First-principles data

The Hf_La-Hf_La associate in hexagonal La2O3 (space group P-3m1, No. 164) (charge -1, spin 1/2, about C1 symmetry, nucleus: La with 7 O at 2.35 to 3.13 Å, 3.65 Å from the atom with the most spin) was studied in DD-PBE0 on HSE06 geometries (remark: this charge is never the stable one; the cell is far too small for this state; the isotropic part lacks core polarization), where its isotropic hyperfine constant a_iso of ¹³⁹La equals 48.5 MHz and its b(¹³⁹La) (A∥ = a_iso + 2b) equals 8.17 MHz.